First-principles data

| compound | case | functional | remark | quadrupole coupling C_Q of ¹⁷O [MHz] |
|---|---|---|---|---|
| amorphous InGaZnO4 of low density (5.53 g/cm³) | O atom (bonded to 2 In, 1 Ga and 1 Zn; 3.49 Å from the defect) at interstitial H (charge +1; as a hydroxyl; nearest metals In at 2.5 Å, Zn at 2.6 Å, Zn at 2.8 Å, Ga at 2.9 Å and Zn at 3.2 Å) | LAK on r2SCAN geometries | such values missed their lab check; a learned potential made the glass | -2.10 |